First-principles data

Calculations on solid C3H9B3Cl9N3Si3 (SMILES Cl[Si](Cl)(Cl)CB1NB(C[Si](Cl)(Cl)Cl)NB(C[Si](Cl)(Cl)Cl)N1) (molecular solid crystallizing in R3c, primitive cell containing 2 formula units) with rev-vdW-DF2 yield a mean Si-Cl bond length of 2.061 Å, a mean B-N bond length of 1.434 Å, a mean B-C bond length of 1.588 Å, a mean Si-C bond length of 1.844 Å, a shortest intermolecular Cl-H contact of 2.76 Å and a shortest intermolecular Cl-Si contact of 3.87 Å.